DFT results

1. Rb2AuVF8 in Immm: PBE+U largest spin moment on one atom 1.870 μB
2. Mn9CrV2O16 in C2/m: PBE+U largest spin moment on one atom 4.620 μB
3. KMnSi2O6 in C2/c: r2SCAN largest spin moment on one atom 3.800 μB
4. MnV2As2O10 in Fdd2: PBE+U largest spin moment on one atom 4.680 μB